DFT (r2SCAN) predicts that an O atom (bonded to 2 In and 2 Zn; 3.12 Å from the defect) at an O vacancy holding one H (charge +1; as H on metal; the missing O was bonded to 2 In and 1 Zn; nearest metals In at 2.0 Å, In at 2.1 Å, Zn at 2.2 Å, Zn at 3.1 Å and Ga at 3.2 Å) in amorphous InGaZnO4 of low density (5.24 g/cm³) (remark: not checked against measurements; a learned potential made the glass; without the cell's charged background, about 0.2 eV higher per unit of positive charge; with the core hole its sign may differ) has a ΔEB(O 1s, initial state) with respect to the pristine-film O average of 0.58 eV and an initial-state O 1s core-level shift (CLS) from the same atom's binding energy in the pristine structure of 0.02 eV.